Calculated properties

formula	space group	case	functional	remark	result
Rh₂PtIr	P2/m, #10	-	BEEF-vdW	-	density of states within about 0.4 eV of the Fermi level 1.523 states/eV per atom; energy of mixing from IrRh and PtRh in the R-3m structure 29.15 meV/atom
1T-NbSe₂	P3̄m1, #164	-	rVV10	-	density of states within about 0.4 eV of the Fermi level 0.583 states/eV per atom
TiIrAl2	Cmmm	-	DFT (r2SCAN)	-	density of states within about 0.4 eV of the Fermi level 0.591 states/eV per atom; highest zone-centre vibration of the computed cell 389.6 cm⁻¹
Ga₃Ti₄Y₄Ge	I4mm, #107	-	DFT-PBEsol	-	density of states within about 0.4 eV of the Fermi level 1.253 states/eV per atom; spin polarisation near the Fermi level -0.39 %; largest spin moment on one atom 0.059 μB
CoMn₃Tb₂Si₄	C222, #21	-	DFT-PBEsol	-	density of states within about 0.4 eV of the Fermi level 1.798 states/eV per atom; spin polarisation near the Fermi level -70.49 %; highest zone-centre vibration of the computed cell 432.1 cm⁻¹; largest spin moment on one atom 5.938 μB; energy of mixing from TbMn2Si2 and TbCo2Si2 in the I4/mmm structure 21.89 meV/atom
In₃CuLa	Fmm2, #42	-	hybrid DFT (HSE06)	-	density of states within about 0.4 eV of the Fermi level 0.266 states/eV per atom
GaAl₃Cu₄Ge₄	I4mm, #107	-	DFT (r2SCAN)	-	density of states within about 0.4 eV of the Fermi level 0.280 states/eV per atom
ZrHf₅O₆	P6̄, #174	+4.5% shear strain between [1-100] and [0001]	N12	-	density of states within about 0.4 eV of the Fermi level 0.059 states/eV per atom; energy relative to the unstrained cell 11.42 meV/atom; shear stress 6.699 GPa
Al₂GaNAs₂	Cm, #8	-	AM05	-	density of states within about 0.4 eV of the Fermi level 0.097 states/eV per atom
NbB₄	C2/m, #12	-	DFT (r2SCAN)	-	density of states within about 0.4 eV of the Fermi level 0.285 states/eV per atom; highest zone-centre vibration of the computed cell 809.4 cm⁻¹
CrMn₂Mo₃V₆	Cmmm, #65	-	DFT-PBEsol	-	density of states within about 0.4 eV of the Fermi level 0.699 states/eV per atom; shear modulus (Hill average) 86.37 GPa; Young's modulus (Hill average) 231.8 GPa; highest zone-centre vibration of the computed cell 341.0 cm⁻¹; energy of mixing from V2MoCr and V2MoMn in the P4/mmm structure -6.826 meV/atom; Poisson's ratio (Hill average) 0.342
MoCo3	Pm-3m	-	WC	-	density of states within about 0.4 eV of the Fermi level 0.992 states/eV per atom; spin polarisation near the Fermi level -0.58 %; largest spin moment on one atom 0.136 μB
MoSnO₄	I4₁md, #109	-	optB86b-vdW	not the ground state	density of states within about 0.4 eV of the Fermi level 0.267 states/eV per atom; spin polarisation near the Fermi level 39.52 %; largest spin moment on one atom 1.692 μB
Bi₃Ru₅CoMn₃	Imm2, #44	-	hybrid DFT (HSE06)	-	density of states within about 0.4 eV of the Fermi level 0.322 states/eV per atom; spin polarisation near the Fermi level 34.64 %; largest spin moment on one atom 4.198 μB; energy of mixing from MnRu2Bi and MnCo2Bi in the Fm-3m structure -14.19 meV/atom
Ta3Sn	Cmmm	-	DFT (LDA)	-	density of states within about 0.4 eV of the Fermi level 0.692 states/eV per atom
NbSeS	Pm, #6	-	rVV10	-	density of states within about 0.4 eV of the Fermi level 0.748 states/eV per atom; highest zone-centre vibration of the computed cell 333.5 cm⁻¹
FeGe	Pm3̄m, #221	-	DFT (r2SCAN)	doubtful	density of states within about 0.4 eV of the Fermi level 0.437 states/eV per atom
Rh₂MoSi	P4/mmm, #123	-	DFT (LDA)	-	density of states within about 0.4 eV of the Fermi level 0.640 states/eV per atom
Y₆P₃Te₂S	C2/m, #12	-	r2SCAN+rVV10	-	density of states within about 0.4 eV of the Fermi level 0.329 states/eV per atom
TaPTe	C2/m	-	DFT (r2SCAN)	-	density of states within about 0.4 eV of the Fermi level 0.403 states/eV per atom; highest zone-centre vibration of the computed cell 330.9 cm⁻¹
Sn₄GaZnRh₆	P6/mmm, #191	-	hybrid DFT (HSE06)	-	density of states within about 0.4 eV of the Fermi level 0.438 states/eV per atom; shear modulus (Hill average) 63.91 GPa; Young's modulus (Hill average) 167.5 GPa; elastic constant C11 209.0 GPa; elastic constant C12 104.4 GPa; elastic constant C13 104.3 GPa
Ca2Pt3Au3Al4	Cmmm	-	DFT (r2SCAN)	doubtful	density of states within about 0.4 eV of the Fermi level 0.421 states/eV per atom
Al₅N₄P	Imm2, #44	-	DFT (r2SCAN)	-	density of states within about 0.4 eV of the Fermi level 0.038 states/eV per atom
Cu5NiSn2	I4/mmm	-	vdW-DF2	-	density of states within about 0.4 eV of the Fermi level 0.463 states/eV per atom